At the HSE06, with r2SCAN's spin-orbit correction level, CaSnO3 (Pnma) (wavelength: 193, thickness: 2000, diameter: 80, bias: 5, gap: HSE06, bands: semilocal) shows a computed band gap in the photodiode of 4.23 eV. At the HSE06, with r2SCAN's spin-orbit correction level, AgAsO3 (R-3) (wavelength: 355, thickness: 2000, diameter: 80, bias: 5, gap: HSE06, bands: semilocal) shows a computed band gap in the photodiode of 2.30 eV. According to HSE06, with r2SCAN's spin-orbit correction, MgSnN2 (P4/m) (wavelength: 470, thickness: 500, diameter: 20, bias: 1.2, gap: HSE06, bands: semilocal) has a computed band gap in the photodiode of 2.08 eV. At the HSE06, with r2SCAN's spin-orbit correction and a shift set by hand level, PbSn5O12 (Cmmm) (wavelength: 355, thickness: 2000, diameter: 50, bias: 3, gap: HSE06, bands: semilocal, shift: 0.6) (remark: with an input set by hand) shows a computed band gap in the photodiode of 2.85 eV.